{"compound": "MnNiO7V2", "space_group": "C2", "method": "r²SCAN", "remark": "not the ground state", "lattice constant a [Å]": 6.347, "lattice constant b [Å]": 8.553, "lattice constant c [Å]": 4.975, "density [g/cm³]": 4.123, "mean distance to the nearest neighbour [Å]": 1.774, "β of the conventional cell [°]": 102.4}
{"compound": "Cu2InO4", "space_group": "I41/a", "method": "r²SCAN", "lattice constant a [Å]": 5.507, "lattice constant c [Å]": 9.549, "density [g/cm³]": 7.016, "mean distance to the nearest neighbour [Å]": 1.926}
{"compound": "ordered MnGa0.25Al0.75", "space_group": "Pmmm", "system": "NM calculation", "method": "r²SCAN", "lattice constant a [Å]": 2.937, "lattice constant b [Å]": 4.046, "lattice constant c [Å]": 8.103, "density [g/cm³]": 6.388, "mean distance to the nearest neighbour [Å]": 2.482}
{"compound": "ordered Mg0.5Zn0.5PbTe2", "space_group": "I-4", "method": "GGA-PBEsol", "lattice constant a [Å]": 6.864, "lattice constant c [Å]": 12.79, "density [g/cm³]": 5.592, "mean distance to the nearest neighbour [Å]": 2.781}
{"compound": "ordered Cu2Zn0.5Cd0.5AlTe4", "space_group": "Amm2", "system": "+1% (001) biaxial strain", "method": "r²SCAN", "lattice constant a [Å]": 8.618, "lattice constant b [Å]": 8.603, "lattice constant c [Å]": 12.07, "density [g/cm³]": 5.593, "mean distance to the nearest neighbour [Å]": 2.600, "shortest distance from Cd to its first shell of neighbours [Å]": 2.801}
{"compound": "Bi2CaO6", "space_group": "P-31m", "method": "r²SCAN", "lattice constant a [Å]": 5.549, "lattice constant c [Å]": 5.004, "density [g/cm³]": 6.894, "mean distance to the nearest neighbour [Å]": 2.150}
{"compound": "CdMnTe2", "space_group": "Cm", "method": "r²SCAN", "lattice constant a [Å]": 7.863, "lattice constant b [Å]": 4.575, "lattice constant c [Å]": 7.884, "density [g/cm³]": 5.247, "mean distance to the nearest neighbour [Å]": 2.762, "β of the conventional cell [°]": 109.4}
{"compound": "CdHgZn3Se5", "space_group": "Imm2", "system": "+2% biaxial strain in the (001) plane", "method": "r²SCAN", "lattice constant a [Å]": 4.205, "lattice constant b [Å]": 4.206, "lattice constant c [Å]": 28.85, "density [g/cm³]": 5.883, "mean distance to the nearest neighbour [Å]": 2.517, "shortest distance from Cd to its first shell of neighbours [Å]": 2.648}